DFT results

Compound; Space group; Case; Functional; Remark; Result
AlPSiS; -; neutral silicon on the aluminum site in a sheet, relative to the pure elements, supercell of 48 atoms; GAM; doubtful: it includes the strain energy of another functional's geometry; formation energy 1.84 eV
Zn2TiHf; Fm-3m, No. 225; neutral hafnium vacancy defect, relative to the pure elements, supercell of 32 atoms; r2SCAN+SOC; -; formation energy 1.85 eV
(100)-oriented Ga2Au3Y surface; C2/m, No. 12; 22.9 Å thick film; TM; doubtful: it includes the strain energy of another functional's geometry; surface energy 1.35 J/m²
Co2AgAl4; R-3m; -; MS0; -; "density of states within about 0.2 eV of the Fermi level 0.400 states/eV per atom; spin polarisation near the Fermi level -25.50 %; largest spin moment on one atom 0.985 μB"